First-principles data

Q: What does r²SCAN+rVV10 give for the reaction Si-O + HBr → Si-Br + H-O of one molecule with one Si-O bond in amorphous Si40O70 cell representing SiOₓ at x = 1.75 (at one 1.64 Å bond picked for a low product, with the attacked Si bonded to 4 O, and the leaving O to 2 Si at an angle of 128° to the bond, before the molecule comes) (remark: the glass is a bond-switching model)?
A: The Bader charge of the attacked Si is 3.26 e and the Bader charge of the leaving O is -1.64 e.

Task: estimate the r²SCAN + one-dimensional multiphonon theory with HSE06 coupling result for a pair made of a C substitutional on Si and a N vacancy (C_Si–V_N) in beta-silicon nitride (on the N site with 3 Si neighbours at a mean 1.74 Å, net spin 1 μB at charge -2 and 0 μB at charge -3, in a metastable form at charge -3) (remark: the same atoms are lower as another defect; the repulsion is overstated; such values missed their lab check badly, and real capture can be far faster).
Answer: direct multiphonon capture cross-section at 300 K (electron capture at charge -2) 1.2e-22 cm²